intermetallic V₄Cr₃Co in Pmmm by DFT (r2SCAN) => shear modulus 85.7 GPa, Young's modulus 212 GPa, Poisson ratio 0.24, density 6.98 g/cm³, hydrostatic bulk modulus 135 GPa, universal anisotropy index 0.51
chalcopyrite NaPN2 in I-42d by DFT (r2SCAN) => shear modulus 92.7 GPa, Young's modulus 229 GPa, Poisson ratio 0.23, density 3.17 g/cm³, hydrostatic bulk modulus 141 GPa, universal anisotropy index 0.99
intermetallic Rh₅Ir₄ in I4/mmm by DFT (r2SCAN) => shear modulus 196 GPa, Young's modulus 489 GPa, Poisson ratio 0.25, density 17 g/cm³, hydrostatic bulk modulus 324 GPa, universal anisotropy index 0.19
Sr12Mn6O23 in P-1 by r²SCAN+U => shear modulus 76.5 GPa, Young's modulus 191 GPa, Poisson ratio 0.25, density 5.34 g/cm³, hydrostatic bulk modulus 126 GPa, universal anisotropy index 0.04
C₂₆H₃₀Cl₂F₂N₄O₂Pd in P1̄ by r²SCAN+rVV10 => shear modulus 6.1 GPa, Young's modulus 15.9 GPa, Poisson ratio 0.30, density 1.72 g/cm³, hydrostatic bulk modulus 11.8 GPa, universal anisotropy index 4.1
ZrGeTe₃Se in Cmc2₁ by r²SCAN+rVV10 => shear modulus 17.7 GPa, Young's modulus 43.4 GPa, Poisson ratio 0.23, density 5.94 g/cm³, hydrostatic bulk modulus 22.2 GPa, universal anisotropy index 2.1
manganese palladium telluride Mn₂PdTe₆ in P3̄1m by r²SCAN+rVV10 => shear modulus 17.2 GPa, Young's modulus 45.3 GPa, Poisson ratio 0.32, density 7.04 g/cm³, hydrostatic bulk modulus 38.5 GPa, universal anisotropy index 1.6
In₂MnSe₂S₂ in R3m by r²SCAN+rVV10 => shear modulus 14.3 GPa, Young's modulus 39.3 GPa, Poisson ratio 0.37, density 4.90 g/cm³, hydrostatic bulk modulus 48.7 GPa, universal anisotropy index 0.97
intermetallic Zr₃IrPt₂Al₃ in P6̄2m by DFT (r2SCAN) => shear modulus 43.8 GPa, Young's modulus 121 GPa, Poisson ratio 0.38, density 9.80 g/cm³, hydrostatic bulk modulus 167 GPa, universal anisotropy index 1.5
NbCu2Zn in P4/mmm by DFT (r2SCAN) => shear modulus 50.4 GPa, Young's modulus 136 GPa, Poisson ratio 0.35, density 8.70 g/cm³, hydrostatic bulk modulus 152 GPa, universal anisotropy index 2.5
intermetallic ZrPd₃Au₄ in Immm by DFT (r2SCAN) => shear modulus 48.8 GPa, Young's modulus 133 GPa, Poisson ratio 0.36, density 14.8 g/cm³, hydrostatic bulk modulus 163 GPa, universal anisotropy index 0.57
chromium manganese silicide Cr₅MnSi₂ in P4̄m2 by DFT (r2SCAN) => shear modulus 143 GPa, Young's modulus 316 GPa, Poisson ratio 0.10, density 6.66 g/cm³, hydrostatic bulk modulus 133 GPa, universal anisotropy index 0.04